First-principles data

Formula  Symmetry  Functional  Result
Sr$_2$Cd(BO$_3$)$_2$  C2/m, monoclinic  r²SCAN  hole effective mass along the b axis 0.70 m₀; m* of holes at 8° from the normal to (001) 6.1 m₀; effective mass of holes at 8° to the a-axis 18 m₀
In(SH)Se  Cmc2$_1$, orthorhombic  r2SCAN+rVV10  hole effective mass along [100] 0.24 m₀; m$_h$* along c 2.9 m₀; hole effective mass along the b axis 14 m₀
LiCdInF$_6$  P4$_2$nm, tetragonal  r²SCAN  hole eff. mass (ab plane) 1.7 m₀
barium tetraborate (BaB$_4$O$_7$)  Pmn2$_1$, orthorhombic  r²SCAN  m$_h$* along c 2.6 m₀; hole effective mass along [100] 5.7 m₀; hole effective mass along the b axis 31 m₀